Calculated properties

r2SCAN meta-GGA predicts that O_i near the a-HfO2/a-InGaZnO4 interface (0.0 Å into amorphous HfO2 from interface 1, bonded to 2 O at charge +2 and to 1 Ga + 1 Hf + 1 Zn at charge -2) (remark: one site in one model; one charge is only metastable; the glass itself may hold the carrier; its depth differs with its charge; the same calculation in HSE06 missed its lab check) has a transition level above valence band of amorphous InGaZnO4 (+2/+1) of -0.10 eV. TASK gives an O vacancy with added NH near the interface of amorphous SiO2 on amorphous InGaZnO4 (2.2 angstroms inside the InGaZnO4 (amorphous) from interface 1) (remark: one site in one model; the glass itself may hold the carrier; the passivant doesn't stay bonded at the defect; a nearby site is lower; a lower state of another sort isn't counted; includes a wider rearrangement of the stack; an unsure charge correction; the same calculation in HSE06 missed its lab check) a transition level above valence band of amorphous InGaZnO4 (+6/+5) of 0.25 eV.